Simulation summary

Within LAK, Hf₂MoPt in Fm3̄m is found to have a DOS within ~0.2 eV of E_F of 0.286 states/eV per atom and a Fermi velocity averaged over the Fermi surface of 3.895 10⁵ m/s.
W₄MoC₄ in I4/m (lattice parameters set to Ta₄MoC₄ values) was studied in SCAN+rVV10, where its DOS within ~0.2 eV of E_F equals 0.440 states/eV per atom.